Computed values

We ran PBEsol ΔSCF on r2SCAN+rVV10 geometries on a C atom (in C7H11Ru; bonded to 3 C and Ru; one of 2 alike) of the adsorbed product of the step O-H* + Ru(EtCp)(dmpd) → O-Ru(dmpd)* + EtCpH (dmpd = 2,4-dimethylpentadienyl) on silanol-terminated SiO<sub>2</sub> (α-cristobalite, (101) face) with 4.9 single ≡Si–OH sites per nm² (θ = 0.61 nm⁻²) (remark: not checked against measurements; the product may have lower forms) and found that its core-level C 1s binding-energy shift (relative to C bonded to 3 C and Ru in gaseous Ru(EtCp)(dmpd), 1.42, 1.43, 1.50 and 2.23 Å from its heavy neighbours) is 0.46 eV.
When a C atom (bonded to 2 H, N and C; C-N 1.41 Å, C-C 1.51 Å) of intact adsorbed NEt3 on O(2×2)/Ru(0001) surface with hcp-site O at 1/4 ML coverage (θ = 0.99 nm⁻²) is calculated with PBEsol ΔSCF on r2SCAN+rVV10 geometries (remark: not checked against measurements), the core-level C 1s binding-energy shift (relative to C bonded to 2 H, N and C in gaseous NEt3, after adding the adsorbate-free surface's work function) is -0.65 eV.
When a C atom (bonded to H and 3 F) of intact adsorbed CHF3 on a-HfO<sub>2</sub> (6.7 OH/nm²) (θ = 0.84 nm⁻²) is calculated with PBEsol ΔSCF on r2SCAN+rVV10 geometries (remark: not checked against measurements; one small patch, and a learned potential made the glass), the core-level C 1s binding-energy shift (relative to C bonded to H and 3 F in gaseous CHF3) is -1.87 eV.
When a C atom (in C9H24HfN3; bonded to 3 H and C; one of 3 alike) of the adsorbed product of the step Si-H* + Hf(NEtMe)4 → Si-Hf(NEtMe)3* + HNEtMe on H/Si(100)-(2×1) (1 ML, one H per dimer atom) (θ = 0.85 nm⁻²) is calculated with r2SCAN ΔSCF on r2SCAN+rVV10 geometries (remark: not checked against measurements; the product may have lower forms), the core-level C 1s binding-energy shift (relative to C bonded to 3 H and C in gaseous Hf(NEtMe)4) is -0.01 eV, the initial-state part of the C 1s shift (relative to C bonded to 3 H and C in gaseous Hf(NEtMe)4) is 0.91 eV and the final-state (screening) part of the C 1s shift (relative to C bonded to 3 H and C in gaseous Hf(NEtMe)4) is -0.92 eV.
When a C atom (bonded to H, 2 C and Ru; one of 10 alike) of intact adsorbed RuCp2 on bare alpha-Al<sub>2</sub>O<sub>3</sub> (0001) (θ = 0.73 nm⁻²) is calculated with PBEsol ΔSCF on r2SCAN+rVV10 geometries (remark: not checked against measurements), the core-level C 1s binding-energy shift (relative to C bonded to H, 2 C and Ru in gaseous RuCp2) is 0.22 eV.
When a C atom (bonded to H and 2 C, and to Ir of the surface; one of 5 alike) of intact adsorbed aniline on uncovered (111) face of iridium (θ = 0.98 nm⁻²) is calculated with RPBE ΔSCF on r2SCAN+rVV10 geometries (remark: not checked against measurements), the core-level C 1s binding-energy shift (relative to C bonded to H and 2 C in gaseous aniline, 1.39 and 1.39 Å from its heavy neighbours, after adding the adsorbate-free surface's work function) is -0.20 eV.
When a C atom (in C5H6OZr; bonded to H, 2 C and Zr; one of 5 alike) of the adsorbed product of the step (O)2Zr(C5H5)(NMe2)* + H2O → (O)2Zr(C5H5)(OH)* + HNMe2 (earlier: ZrCp(NMe2)3 binds at O-H and loses NMe2 as HNMe2, then the grafted group loses NMe2 as HNMe2 to another O-H) on monoclinic ZrO<sub>2</sub>(-111) hydroxylated to 4.5 bridged OH groups/nm² (θ = 0.75 nm⁻²) is calculated with PBEsol ΔSCF on r2SCAN+rVV10 geometries (remark: not checked against measurements; the product may have lower forms), the core-level C 1s binding-energy shift (relative to C bonded to H, 2 C and Zr in gaseous ZrCp(NMe2)3) is -0.58 eV.
We ran r2SCAN ΔSCF on r2SCAN+rVV10 geometries on a C atom (in C2H6Al; bonded to 3 H and Al) of the adsorbed product of the step AlMe3 → AlMe2* + Me* on uncovered (110) face of molybdenum (θ = 0.89 nm⁻²) (remark: not checked against measurements; the product may have lower forms) and found that its core-level C 1s binding-energy shift (relative to C bonded to 3 H and Al in gaseous AlMe3, after adding the adsorbate-free surface's work function) is -1.51 eV, its initial-state part of the C 1s shift (relative to C bonded to 3 H and Al in gaseous AlMe3, after adding the adsorbate-free surface's work function) is 0.63 eV and its final-state (screening) part of the C 1s shift (relative to C bonded to 3 H and Al in gaseous AlMe3, after adding the adsorbate-free surface's work function) is -2.14 eV.